Calculated properties

According to r2SCAN, rhombohedral Pb2AgLiCl6 [R3] (remark: doubtful) has a hole mass (harmonic mean over directions) of 6.550 m_e.

At the PBEsol level, orthorhombic HgPb3SeTe3 [Amm2] shows a shear modulus (Hill average) of 17.11 GPa, a Young's modulus (Hill average) of 43.28 GPa, a Poisson's ratio (Hill average) of 0.265, a longitudinal speed of sound in a polycrystal of 2.526 km/s, a transverse speed of sound in a polycrystal of 1.429 km/s and an elastic Debye temperature of 149.3 K.

At the PET-OMAD-S (machine-learned potential) level, monoclinic NbTaMg4N6 [Cm] shows a volume of 13 Å³ per atom.

At the rVV10 level, InAlTe3 [Cmc21] (remark: without LO-TO splitting) shows a highest zone-center phonon frequency of 319 cm⁻¹.